First-principles data

crystal	symmetry	case	method	remark	result
wurtzite AlN	P63mc	Zr on Al's site, charge -1, spin 1, about C3v symmetry, nucleus: Al with 4 N at 1.86 to 1.93 Å, 2.84 Å from the atom with the most spin, mean of 3 alike	hybrid DFT (HSE06)	-	quadrupole coupling eQVzz/h of ²⁷Al 1.49 MHz; field-gradient asymmetry η 0.87; net spin on the atom (in its Voronoi cell) 0.070 electrons; net p spin on the atom (in its PAW sphere) 0.005 electrons; net d spin on the atom (in its PAW sphere) 0.013 electrons
Al$_{7}$BN$_{8}$	Cm	Ag on the B site (AgB), ordered alloy, under the most favorable growth conditions for the defect, Δμ_Ag = 0 eV and Δμ_B = -1.72 eV relative to the elemental phases	r2SCAN with HSE06 band edges	the host itself is unstable; the chemical potentials are unsure; not converged with the cell's size; an unsure finite-size correction; not checked against measurements	formation energy with Fermi level at valence band top (charge -4) 17.61 eV
GaN	-	Nb on the Ga site (NbGa), charge +1, spin 1/2, about C1 symmetry, nucleus: Nb with 4 N at 1.98 to 2.05 Å, part of the defect and with the most spin	hybrid DFT (HSE06)	transition-metal guests' couplings missed their lab check; much of the isotropic part may be the PAW potential's error; the PAW potential put a test molecule's isotropic part far off; the orbital term is left out, and may be large	isotropic ⁹³Nb hyperfine coupling a -184 MHz
amorphous In-Ga-Zn oxide (In:Ga:Zn = 3:2:1)	-	In atom (neighbours O at 2.00, 2.03, 2.11 and 2.14 Å; nearest metal In at 3.24 Å; 3.63 Å from the defect) at interstitial H (charge +1; as a hydroxyl; nearest metals Ga at 2.4 Å, Zn at 2.5 Å, Ga at 2.8 Å, Zn at 2.9 Å and Ga at 3.1 Å)	HSE06 ΔSCF on r2SCAN geometries	not checked against measurements; a learned potential made the glass; without the cell's charged background, about 0.2 eV higher per unit of positive charge	core-level In 3d binding-energy shift (relative to its element's mean in the defect-free film) 0.23 eV